{"compound": "bare GaAs (110) substrate", "system": "surface As atom (bonded to 3 Ga, and to Si of the adsorbate; 0.4 Å below the adsorbate-free surface's top heavy atom) beside reacted SiH2Cl2 (split into ClH2Si (on As) and Cl (on Ga)), adsorbed at a surface density of 0.74 × 10¹⁴ per cm²", "method": "PBEsol ΔSCF on r²SCAN+rVV10 geometries", "remark": "its lab check passed, but had no case like this; other products may be lower", "As 3d5/2 chemical shift referenced to the substrate's own As 3d5/2 line [eV]": 0.47}